Crystal & Symmetry & System & Functional & Remark & Result \\
\hline
InBP₂ & R3m & at 1.5 GPa & DFT-PBEsol & - & density of states at the Fermi level 0.119 states/eV per atom \\
palladium monoselenide & Fm3̄m & - & DFT-r2SCAN & doubtful: it includes the strain energy of another functional's geometry & ΔHf -0.2 eV atom⁻¹ \\
Ba₂LaTaO₆ & R3̄ & -2.25% uniaxial strain along [0001], other dimensions held & HSE06@PBE & - & computed smallest direct gap 5.516 eV \\
ZrFePdSi2 & I-4m2 & - & DFT-PBE & - & mean atomic volume 15 Å³/atom \\
hafnium zirconate & Pc & -4.5% biaxial strain in the (001) plane & DFT-PBE & - & computed band gap Eg 4.0 eV \\
BaSrFeBiO₆ & F4̄3m & - & DFT-PBEsol & not the ground state & highest spin magnetic moment among all atomic sites 2.511 μ_B \\
Sr₂TiN₂Br₂ & I4/mmm & at 20 GPa & DFT-PBEsol & - & mean atomic volume 16 Å³/atom \\
CaPbNb2O6 & Amm2 & -4.5% uniaxial strain along [100], other dimensions held & SevenNet-l3i5 (machine-learned potential) & - & strain energy Es 28.55 meV/atom; axial stress under uniaxial loading (tensile positive) -15.02 GPa \\